Simulation summary

When orthorhombic Rh2ZrSi (No. 63) is calculated with r2SCAN, for its lowest face, the surface energy is 1.95 J/m² and the WF is 4.21 eV.
When cubic Nb3Sb (No. 223) is calculated with r2SCAN, for its lowest face, the surface energy is 2.06 J/m² and the WF is 3.80 eV.
When cubic perovskite BaNbO3 (Pm-3m) is calculated with r2SCAN, for its lowest face, the surface energy is 1.27 J/m².
When monoclinic Ga4SnO8 (No. 12) is calculated with r2SCAN, for its lowest face, the surface energy is 0.83 J/m² and the ionisation potential (IP) of the facet is 8.06 eV.
We ran r2SCAN, for its lowest face on BaTaO3 (Pm-3m) and found that its surface energy is 1.25 J/m² and its WF is 2.24 eV.
When Hf3Rh2In3 (P-62m) is calculated with r2SCAN, for its lowest face, the surface energy is 1.53 J/m² and the WF is 4.16 eV.
We ran r2SCAN, for its lowest face on Sc2TaPd9 (P4/mmm) and found that its surface energy is 1.81 J/m² and its WF is 4.38 eV.